| Formula | Symmetry | Case | Method | Remark | Defect formation energy [eV] |
|---|---|---|---|---|---|
| La2AgCu3Al4 | P-4m2 | neutral La_Al defect (site 1 of 3), supercell size: 30 atoms, reference: pure elements | PET-OMat-S (machine-learned potential) | - | 1.57 |
| CaLa3Ti4O12 | Pm | neutral V_O defect (site 6 of 8), supercell size: 40 atoms, reference: pure elements | HSE06 | doubtful: it includes the strain energy of another functional's geometry | 6.14 |
| BaPtZn3 | I4mm | neutral V_Zn defect (5-fold site), supercell size: 25 atoms, reference: pure elements | r²SCAN | - | 0.25 |
| KCr3S5 | C2/m | neutral Cr vacancy (site 4 of 4), 36-atom cell, from the pure elements | PBEsol | not the ground state | 2.46 |
| Cd5ZnSe3Te3 | P3m1 | neutral Se_Te defect (site 1 of 3), supercell size: 36 atoms, reference: pure elements | LDA | doubtful: it includes the strain energy of another functional's geometry | -0.24 |
| AgAlGeS4 | I-4 | neutral Ge vacancy, 35-atom cell, from the pure elements | HSE06 | doubtful: it includes the strain energy of another functional's geometry | 3.27 |
| CsCr5Se8 | C2/m | neutral Cr_i defect, supercell size: 28 atoms, reference: pure elements | optPBE-vdW | doubtful: it includes the strain energy of another functional's geometry | 1.60 |
| ZrTiSb2 | P21 | neutral Ti interstitial, 32-atom cell, from the pure elements | r²SCAN | - | 2.85 |